Computed values

optB88-vdW//r2SCAN+rVV10 run on amorphous HfO2 with a surface F density of 6.7 nm⁻², reaction MoCl5 → MoCl4* + Cl* at a full inhibitor layer of (dimethylamino)trimethylsilane (bound by SiMe3(NMe2) + F* → C2H6N* + SiC3H9F; 2.5 per nm²), 1.19 nm² cell (remark: not checked against measurements; a surface atom is drawn up, over an unknown barrier; one patch of a glass that a learned potential made; the slab has a lower form) finished: reaction energy with the products still adsorbed, referenced to the separated reactants = -1.31 eV
rev-vdW-DF2//r2SCAN+rVV10 run on clean (110) surface of tungsten, reaction [C6H5O3P]H* + Hf(NMe2)4 → [C6H5O3P]Hf(NMe2)3* + HNMe2 (Hf(NMe2)4 = tetrakis(dimethylamido)hafnium) at a full inhibitor layer of phenylphosphonic acid (bound by PhPO3H2 → PC6H6O3* + ½ H2; 2.0 per nm²), 1.48 nm² cell (remark: not checked against measurements; other bonds change too) finished: reaction energy with the products still adsorbed, referenced to the separated reactants = -3.08 eV, ΔE, separated reactants → separated products = -2.87 eV
optB88-vdW//r2SCAN+rVV10 run on TiN(111) with θ(O) = 1 at the next N sites and θ(H) = 1/3 on top of the O, reaction O-H* + Mo(NtBu)2(NMe2)2 → O-Mo(NtBu)2(NMe2)* + HNMe2 (with further changes of bonds; Mo(NtBu)2(NMe2)2 = bis(tert-butylimido)bis(dimethylamido)molybdenum), 1.62 nm² cell (remark: not checked against measurements; other bonds change too) finished: ΔE, separated reactants → separated products = -1.99 eV
optB88-vdW//r2SCAN+rVV10 run on NH2- and H-passivated Si(100)-(2×1) with one of each on every dimer and the NH2 groups lined up on a single side of the row, reaction MoCl5 → MoCl5* (in which the surface's Si-Si bond parts), 1.18 nm² cell (remark: not checked against measurements; other bonds change too) finished: reaction energy with the products still adsorbed, referenced to the separated reactants = -1.17 eV
r2SCAN+rVV10 run on clean (0001) surface of ruthenium, reaction HfCl4 → HfCl3* + Cl* at a full inhibitor layer of 1,2-ethanedithiol (bound by ethanedithiol → C2H5S2* + ½ H2; 3.2 per nm²), less one molecule per cell,, 1.57 nm² cell (remark: not checked against measurements) finished: reaction energy with the products still adsorbed, referenced to the separated reactants = -3.06 eV
r2SCAN+rVV10 run on clean (111) surface of copper, reaction [C4H9S]* + TiI4 → I* + [C4H9S]TiI3 at a full inhibitor layer of butanethiol (bound by BuSH → C4H9S* + ½ H2; 6.1 per nm²), less one molecule per cell,, 1.48 nm² cell (remark: not checked against measurements) finished: reaction energy with the products still adsorbed, referenced to the separated reactants = -0.84 eV
r2SCAN+rVV10 run on bare Co(0001), reaction MoO2Cl2 → MoOCl2* + O* at a full inhibitor layer of butylphosphonic acid (bound by BuPO3H2 → PC4H10O3* + ½ H2; 5.4 per nm²), less one molecule per cell,, 1.47 nm² cell (remark: not checked against measurements; the inhibitors move aside, over an unknown barrier) finished: reaction energy with the products still adsorbed, referenced to the separated reactants = -1.37 eV
optB88-vdW//r2SCAN+rVV10 run on methylated amorphous SiO2 (a model of SiOCH), with 2.8 Si-CH3 and 1.4 OH per nm², reaction O-H* + NiCp2 → O-Ni(C5H5)* + CpH (NiCp2 = bis(cyclopentadienyl)nickel), 1.45 nm² cell (remark: not checked against measurements; one patch of a glass that a learned potential made; the slab may have a lower form) finished: ΔE, separated reactants → separated products = 0.21 eV, reaction energy from the separated reactants to the separated products, with the surface annealed = 0.05 eV